{"formula": "cubic ordered In0.75Al0.25As", "sg": "#215", "case": "Na at the Al position (Na_Al), an ordered alloy", "xc": "r²SCAN+rVV10", "remark": "the spin is unsure", "number of unpaired spins in charge state 0": 2, "number of unpaired spins in charge state -1": 1, "number of unpaired spins in charge state -2": 0.0, "local magnetic moment on the Na atom in charge state 0, within its PAW sphere [μ_B]": 0.02}
{"formula": "rutile TiO2", "case": "interstitial W atom (W_i)", "xc": "r2SCAN meta-GGA", "remark": "the spin is unsure; a lower state may be missing", "number of unpaired spins in charge state +2": 0.0, "number of unpaired spins in charge state +1": 1, "number of unpaired spins in charge state 0": 0.0}
{"formula": "2H-MoS2", "sg": "P63/mmc", "case": "Rh on Mo's site", "xc": "r²SCAN+rVV10", "remark": "the spin is unsure; a lower state may be missing", "number of unpaired spins in charge state -2": 1, "local magnetic moment on the Rh atom in charge state -2, within its PAW sphere [μ_B]": 0.16}
{"formula": "YAG (Y3Al5O12)", "sg": "#230", "case": "interstitial Ti atom (Ti_i)", "xc": "r2SCAN meta-GGA", "remark": "the spin is unsure; a lower state may be missing", "number of unpaired spins in charge state +4": 0.0, "number of unpaired spins in charge state +3": 1, "number of unpaired spins in charge state +2": 2, "number of unpaired spins in charge state +1": 3, "number of unpaired spins in charge state 0": 2, "local magnetic moment on the Ti atom in charge state +3, within its PAW sphere [μ_B]": 0.86}
{"formula": "MgO", "sg": "Fm-3m", "case": "Se on O's site", "xc": "r2SCAN meta-GGA", "remark": "the spin is unsure", "number of unpaired spins in charge state +4": 0.0, "number of unpaired spins in charge state +2": 2, "number of unpaired spins in charge state +1": 1, "number of unpaired spins in charge state 0": 0.0, "local magnetic moment on the Se atom in charge state +2, within its PAW sphere [μ_B]": 0.57, "local magnetic moment on the Se atom in charge state +1, within its PAW sphere [μ_B]": 0.33}
{"formula": "wurtzite GaN", "sg": "#186", "case": "Nb at the Ga position (Nb_Ga)", "xc": "r2SCAN meta-GGA", "remark": "the spin is unsure", "number of unpaired spins in charge state +2": 0.0, "number of unpaired spins in charge state +1": 1, "number of unpaired spins in charge state 0": 2, "local magnetic moment on the Nb atom in charge state +1, within its PAW sphere [μ_B]": 0.72, "local magnetic moment on the Nb atom in charge state 0, within its PAW sphere [μ_B]": 1.39}
{"formula": "sinoite (Si2ON2)", "case": "interstitial Ta atom (Ta_i)", "xc": "r2SCAN meta-GGA", "remark": "the spin is unsure; a lower state may be missing", "number of unpaired spins in charge state +4": 1, "number of unpaired spins in charge state +3": 2, "number of unpaired spins in charge state 0": 1, "number of unpaired spins in charge state -1": 0.0, "number of unpaired spins in charge state -2": 1, "number of unpaired spins in charge state -3": 0.0}
{"formula": "zinc-blende InAs", "case": "Ta at the In position (Ta_In)", "xc": "r²SCAN+rVV10", "remark": "the spin is unsure", "number of unpaired spins in charge state +2": 0.0, "number of unpaired spins in charge state +1": 1, "local magnetic moment on the Ta atom in charge state +1, within its PAW sphere [μ_B]": 0.62}